Simulation summary

the gas-phase ligand exchange SiF4 + SiH2I2 → SiF3I + SiH2FI
functional: ωB97X-D3(BJ)
reaction entropy at 298 K and 1 bar: 20.3 J/(mol K)
zero-point contribution to the reaction enthalpy: -0.5 kJ/mol

surface-hydroxylated anatase TiO2(001) (4.7 OH_t/nm²), surface Ti atom (bonded to 6 O; 1.4 Å below the adsorbate-free surface's top heavy atom) beside intact adsorbed HfI4, adsorbed at an areal density of 0.78/nm²
functional: HSE06 ΔSCF on r²SCAN+rVV10 geometries
remark: its lab check passed, but had no case like this; the real surface's full reconstruction is left out; its calibration, in a metal, may not carry over; less sure, as electrons probably drifted into a level that the hole pulls down; less sure for a transition metal in a compound
core-level Ti 2p3/2 binding energy (from the vacuum level of the adsorbate-free surface, calibrated to one measured line): 463.21 eV

wurtzite ZnO (space group P63mc), In on Zn's site next to interstitial H, net spin 1 μB at charge +1 and 0 μB at charge 0, in a metastable form at charge 0
functional: r²SCAN
remark: one charge is never the lowest (negative U); the pair isn't bound at some charges; one charge would lose its carrier to a band; from an extrapolated curve; such barriers missed their lab check, and real ones can be far lower
Marcus capture barrier (electron capture at charge +1): 0.20 eV
Marcus capture barrier (hole capture at charge 0): 0.37 eV

ZrAl3 (space group I4/mmm), cleavage on the (001) plane, D023 structure, cut between atomic planes 2.14 Å apart, with 1 Al per cell outermost on one side and 2 Al per cell on the other
functional: r²SCAN
remark: r2SCAN probably overstates the clean faces' magnetism
traction (at a rigid opening of 1.05 Å): 18.6 GPa
traction (at a rigid opening of 1.4 Å): 14.2 GPa
traction (at a rigid opening of 1.9 Å): 8.29 GPa
traction (at a rigid opening of 2.6 Å): 2.98 GPa
traction (at a rigid opening of 3.6 Å): 0.72 GPa

rocksalt MgO, Cd_Mg defect, charge +1, spin 1/2, about D2h symmetry, nucleus: O with 5 Mg at 2.03 to 2.12 Å and 1 Cd at 2.22 Å, 3.08 Å from the atom with the most spin, mean of 2 alike
functional: HSE06
net p spin on the atom (in its PAW sphere): -0.001 electrons

zinc-blende SiGe (space group F-43m), Ag on Si's site, an ordered alloy, charge -2, spin 1/2, about C1 symmetry
functional: DD-PBE0 on HSE06 geometries
net spin on all the Ag atoms: 0.15 electrons
net spin on all the Ge atoms: 0.56 electrons
net spin on all the Si atoms: 0.29 electrons

amorphous In-Ga-Zn-O (In:Ga:Zn = 5:1:6), Zn atom (with a share of the trapped electrons; neighbours O at 1.92, 2.04 and 2.36 Å; nearest metal Zn at 2.43 Å; 1.55 Å from the defect) at an O vacancy with one H 2.4 Å away (charge -1; as H on metal; the missing O was bonded to 1 In and 2 Zn; the metals nearest to the vacant site are Zn at 1.5 Å, Zn at 1.6 Å, In at 2.4 Å, Zn at 2.8 Å and Zn at 2.9 Å)
functional: LAK on r²SCAN geometries
remark: such values missed their lab check; a learned potential made the glass; it may ionize in a larger cell; metals trap two of the electrons, and in HSE06 such forms are almost never as stable as charge +1
quadrupole coupling C_Q of ⁶⁷Zn: 34.3 MHz
field-gradient asymmetry η: 0.68

(Mg, Ti)-codoped w-AlN with Mg on 8.33% and Ti on 8.33% of cation sites, (0001) thin film, in-plane biaxial strain +3%, one Al40Mg4Ti4N48 quasirandom supercell, homogeneous ferroelectric switching along the path through the planar h-BN-like configuration
functional: r²SCAN+rVV10
mean travel of the anions relative to the cations: 1.004 Å
effective charge of an anion over its travel: -3.09 e

F-doped amorphous In-Zn-O (one F_O, In:Zn = 1:2), at an O site with original bond lengths of 1.92, 1.99 and 2.08 Å (Zn–O) and 2.10 Å (In–O)
functional: r²SCAN
remark: a learned potential made the glass; not checked against measurements; one site in one model
Fermi level, counted upwards from the conduction band minimum, at which the ion takes two electrons and parts into a neutral O vacancy and a distant ion (charge +1): 0.75 eV

hexagonal BN, C_B–C_N center, at the measured lattice, charge -1, spin 1/2, about C2v symmetry, nucleus: C with 1 C at 1.40 Å and 2 N at 1.41 to 1.42 Å, part of the defect and with the most spin
functional: HSE06
principal ¹³C hyperfine value (smallest in size): 11.6 MHz
principal ¹³C hyperfine value (middle in size): 11.8 MHz
principal ¹³C hyperfine value (largest in size): 168 MHz
core-polarization part of the isotropic ¹³C hyperfine coupling: -63.6 MHz

nonpolar o-phase (Pbcn) HfO2 (101) film with 8 layers of metal ions and vacuum on both sides, indexed with a = 4.9 Å, b = 5.7 Å, c = 5.2 Å, coverage of 2 H2O per 41 Å² on each surface
functional: one-shot HSE06 on r²SCAN+rVV10 orbitals and geometries
remark: not checked against measurements; the bare film is only metastable; sensitive to the arrangement of H
change in ionisation energy from the bare film (from the bulk band edge, mean of both faces): -0.10 eV

wurtzite AlN, As_i defect, charge state 0, 1 unpaired electron, defect density 1e20 cm⁻³, isotropic average
functional: r²SCAN + T-matrix and Boltzmann transport
remark: this method missed its lab check; leaves out scattering by the defect's spin or reorientation
lattice thermal conductivity at 200 K: 136 W/(m K)
lattice thermal conductivity at 400 K: 83.0 W/(m K)
lattice thermal conductivity at 600 K: 62.9 W/(m K)

C at an interstitial site near the interface between (1-100)-oriented 4H-SiC and its SiO2 overlayer, depth 1.0 Å in amorphous SiO2 measured from interface 1, bonds to 1 C and 1 O in the +2 charge state and to 1 O in the -2 state
functional: TASK
remark: one site in one model; shallow levels aren't counted; includes a wider rearrangement of the stack; its rebonding leaves an atom further out short of a bond
stable charge with the Fermi level at the VBM of 4H-SiC: 1 e
stable charge with the Fermi level at the CBM of 4H-SiC: -1 e

a-InGaZnO4 (cooling rate 3 K/ps), O atom (neighbours Zn at 1.85 Å (which has 4 O), Zn at 1.92 Å (5 O), Zn at 2.07 Å (4 O), In at 2.13 Å (5 O)), defect-free, melt-quenched sample 6, broadened by 1 eV, energy scale aligned to the experimental peak of ZnO
functional: r²SCAN with half a core hole
remark: such values missed their lab check; a learned potential made the glass
onset of the O K-edge absorption (where the cross-section reaches 0.25 Mb): 532.18 eV
centroid of the O K-edge absorption (over 528 to 548 eV): 539.10 eV
peak energy of the O K-edge absorption (1st of 2 peaks): 535.4 eV
peak energy of the O K-edge absorption (2nd of 2 peaks): 537.7 eV

zincblende ZnS (space group F-43m, No. 216), Na_Zn–Na_Zn center, ground-state configuration in each charge state
functional: r²SCAN
remark: the pair may not be bound; not checked against measurements
transition level above valence band (0/-2): 0.51 eV
pressure coefficient of the transition level's height above the valence band (0/-2): 7 meV/GPa
pressure coefficient of the transition level's depth below the conduction band (0/-2): 51 meV/GPa

oxygen vacancy in TiN(001)/monoclinic HfO2(010)/TiN(001) capacitor stack with 7.5 nm⁻² of additional oxygen, interface #2, 4.5 Å from the electrode's outermost atomic layer, in the monoclinic phase of HfO2, CN = 4 (Hf), 9.4×10¹³/cm²
functional: HSE06
remark: one site in one model
number of Bader electrons that the electrode gains from the defect: 0.77
shortest distance across the vacancy, Hf-Hf: 3.64 Å

cuprite (Cu2O), Cl_O defect, net spin moment: 0 μB for charge +1, 1 μB for charge 0
functional: DD-r²SCAN
remark: it has rearranged away from the named sites; one charge is never the lowest (negative U)
transition level above valence band (+1/0): 1.27 eV
transition level below conduction band (+1/0): 0.87 eV

zinc-blende InP (space group F-43m), Mg on In's site next to P on In's site, charge 0, spin 1/2, about C1 symmetry, nucleus: Mg with 4 P at 2.50 to 2.64 Å, part of the defect, 4.78 Å from the atom with the most spin
functional: DD-PBE0 on HSE06 geometries
quadrupole coupling eQVzz/h of ²⁵Mg: 4.87 MHz
net spin on the atom (in its Voronoi cell): 0.001 electrons

O dangling bond (single Si back-bond) near SiO2 on Si(001), model no. 3, 5.3 Å into the amorphous SiO2 from interface 1, total charge 0, reaction: O-H + H′2 → O-H′ + HH′
functional: r²SCAN+rVV10 + transition-state theory with a kT/h prefactor
remark: one path at one site in one model; the same calculation in HSE06 missed its lab check
log10 of the zero-point-corrected forward rate per second (at 125 °C): -21.0
log10 of the zero-point-corrected forward rate per second (at 400 °C): -6.9

amorphous In-Ga-Zn oxide (In:Ga:Zn = 1:4:1), H atom (neighbours Ga at 1.57 Å (which has 3 O); nearest O at 2.40 and 2.73 Å) at an O vacancy with one H 3.1 Å away (charge -1; as H on metal; the missing O was bonded to 3 Ga; the metals nearest to the vacant site are Ga at 1.6 Å, Ga at 2.3 Å, Ga at 2.6 Å, Ga at 3.0 Å and Zn at 3.2 Å)
functional: HSE06 on r²SCAN geometries
remark: such values missed their lab check, which had only other elements; a learned potential made the glass; it may ionize in a larger cell; metals trap two of the electrons, and in HSE06 such forms are almost never as stable as charge +1; includes a lasting rearrangement of the glass
quadrupole coupling C_Q of ²H: 0.079 MHz
field-gradient asymmetry η: 0.18

NbAs (space group I41md), free-standing 0.68 nm thick (112) film, 6 atomic layers, unlike faces with the top one Nb-terminated, with 3.2 H atoms/nm² adsorbed in an ordered layer on the top face
functional: RPBE on rescaled r²SCAN geometries
remark: functionals differ widely on its moments
density of states at the Fermi level (per atom of the conductor): 0.462 states/(eV atom)

monoclinic ZrO2 (space group P21/c, No. 14), Ba_Zr defect, net spin moment: 1 μB for charge +1, 0 μB for charge 0
functional: r²SCAN
remark: the same atoms are lower as another defect; this method missed its lab check
transition level above valence band (+1/0): 0.16 eV
transition level below conduction band (+1/0): 3.99 eV

O-vacancy defect near the interface of an amorphous Y2O3 film on amorphous SiO2, 2-coordinated site (all Si) in amorphous SiO2, 3.0 Å away from interface 1
functional: HISS
remark: one site in one model; shallow levels aren't counted; a nearby site is lower; a lower state of another sort isn't counted; includes a wider rearrangement of the stack
stable charge with the Fermi level at the VBM of amorphous Y2O3: 2 e
stable charge with the Fermi level at the CBM of amorphous Y2O3: 0.00 e

amorphous InGaO_x (In/Ga = 3/1), O atom (neighbours Ga at 1.98 Å (which has 5 O), Ga at 2.03 Å (5 O), In at 2.22 Å (6 O), In at 2.24 Å (6 O)), quenched structure 7, no defects
functional: LAK ΔSCF on r²SCAN geometries
remark: not checked against measurements; a learned potential made the glass
core-level O 1s binding-energy shift (relative to its element's mean in the defect-free film): 0.17 eV